According to PBE+D3(BJ), a freestanding sheet of monoclinic SbVSe₄ (P2/m) (2-layer stack) (remark: doubtful: the cells may differ in a second way, such as a distortion that only some of them made, so their differences needn't come from the stated change) has a mean distance to the closest neighbouring atom of 2.515 Å.